DFT (r2SCAN) predicts that Ba2YNbO6 (space group I4/m) has a Ba 5p orbital occupancy per atom of 5.9, a barycentre of the filled part of the Ba 5p band referenced to the valence band edge Ev of -10.62 eV, an Y 4d orbital occupancy per atom of 1.3, a barycentre of the filled part of the Y 4d band referenced to the valence band edge Ev of -2.27 eV, a Nb 4d orbital occupancy per atom of 2.6 and a barycentre of the filled part of the Nb 4d band referenced to the valence band edge Ev of -3.12 eV. hybrid DFT (HSE06) gives weberite-type Ag2MgInF7 a calculated Eg^dir of 3.47 eV and a calculated band gap with SOC of 3.38 eV. r²SCAN+rVV10 gives Ge(IO3)4 (space group P-1, No. 2) an electric field gradient Vzz at Ge of -2.76 ×10²¹ V/m², a quadrupole asymmetry parameter for germanium of 0.14, a Ge quadrupolar coupling constant CQ (absolute value) of 13.1 MHz and a highest ν_NQR(Ge) of 2.17 MHz. DFT (r2SCAN) gives Ca2Rh2InSn3 (space group Cm) a R(450 nm) of 42 %, a R(550 nm) of 46 %, a R(633 nm) of 45 % and a R(650 nm) of 46 %. DFT (r2SCAN) predicts that Ta8Pt (space group I4/mmm, No. 139) has a volume of 18 Å³ per atom. DFT (r2SCAN) gives CaMgZn (space group Pnma, No. 62) a C44 of 37.4 GPa, a C55 of 16.1 GPa and a C66 of 31.3 GPa. r²SCAN+rVV10 shifted to the HSE06 gap gives KGe3AsP2 (space group Pmc2_1, No. 26) a long-wavelength index of refraction of 2.97, an ion-clamped dielectric constant of 8.83, an index of refraction at 589 nm of 3.48, a birefringence Δn at long wavelengths of 0.286, a birefringence at a wavelength of 589 nm of 0.520 and an energy at which direct absorption first reaches 1 per micrometre of 2.04 eV. r²SCAN+rVV10 shifted to the HSE06 gap predicts that C12H12CuN2O8 (space group P-1, No. 2) has a 589 nm refractive index along an indicatrix axis inclined at 35° to b of 1.45, an index of refraction at 589 nm for light polarized 27° from the c-axis of 1.82 and an index of refraction at 39° to the a-axis for a wavelength of 589 nm of 1.87. DFT (r2SCAN) predicts that CaAg3Rh4O12 (space group Im-3, No. 204) has a volume of 11 Å³ per atom. r²SCAN+rVV10 predicts that MgSb2Se4 (space group C2/m) has a hole effective mass at 3° from the normal to the ab plane of 0.40 m0, a hole effective mass mh* at 3° from [100] of 0.74 m0 and a mh* along b of 2.0 m0. r²SCAN+rVV10 predicts that NH4Te2·NH3 (space group P1) has a magnetization M of 0.0 μ_B/atom. DFT (r2SCAN) gives BaPdZnSi2 (space group I-4m2, No. 119) a N(EF) of 0.38 per eV per atom. r²SCAN+rVV10 gives La2NiBi4 (space group P-4m2, No. 115) an electric field gradient Vzz at La of -1.42 ×10²¹ V/m², a quadrupole asymmetry parameter for lanthanum of 0.17, a La quadrupolar coupling constant CQ (absolute value) of 7.08 MHz, a highest ν_NQR(La) of 1.51 MHz, an electric field gradient Vzz at Ni of 0.73 ×10²¹ V/m² and a quadrupole asymmetry parameter for nickel of 0.00. DFT (r2SCAN) gives SmCoAsO (space group P4/nmm, No. 129) an unscreened Drude ħω_p of 3.43 eV, an unscreened plasma energy (minimum over polarisation directions) of 0.55 eV, a lowest plasmon energy ħω_pl of 15.52 eV, an onset of interband transitions of 0.33 eV, a solar absorptivity of the opaque material of 61 % and a fraction of daylight transmitted by a 10-nm-thick film of 45 %. DFT (r2SCAN) gives LaSiP (space group Cmcm) an E_form of -1.1 eV atom⁻¹. r²SCAN+rVV10 gives CsRb2IrBr6 (space group Pmmn, No. 59) a Br 4p orbital occupancy per atom of 5.5 and a barycentre of the filled part of the Br 4p band referenced to the valence band edge Ev of -2.34 eV. r²SCAN+rVV10 gives C10H14CuN2O6Se (space group P-1, No. 2) an E_form of -0.4 eV atom⁻¹. r²SCAN+U+rVV10 gives MnIn2I8 (space group C2/m, No. 12) a first-neighbor distance r(In–I) of 2.68 Å and a first-neighbor distance r(Mn–I) of 2.91 Å. hybrid DFT (HSE06) gives Na4PoSe (space group P4/mmm, No. 123) a calculated VBM–CBM gap of 2.1 eV. DFT (r2SCAN) gives PrMgSn (space group I4/mmm, No. 139) a R(450 nm) of 44 %, a R(550 nm) of 44 %, a R(633 nm) of 44 % and a R(650 nm) of 44 %. DFT (r2SCAN) predicts that ScCoPdAl (space group F-43m) has an interband imaginary permittivity ε″ at 0.5 eV of 15, an interband imaginary permittivity ε″ at 0.75 eV of 25, an interband imaginary permittivity ε″ at 1 eV of 35, an interband imaginary permittivity ε″ at 1.25 eV of 31, an interband imaginary permittivity ε″ at 1.5 eV of 23 and an interband imaginary permittivity ε″ at 2 eV of 14. DFT (r2SCAN) gives normal spinel magnesium orthostannate a mean net atomic charge of Mg from Bader analysis of 1.76 e, a mean net atomic charge of Sn from Bader analysis of 2.40 e and a mean net atomic charge of O from Bader analysis of -1.48 e. DFT (r2SCAN) gives Na3Tm2ScO6 (space group C2/m, No. 12) a me* of 1.10 m0. DFT (r2SCAN) gives Sc2Ni3PtGa2 (space group P3m1, No. 156) an optical dielectric constant (real part, 633 nm) of -4.3 and an imaginary part of the dielectric function at 633 nm of 15.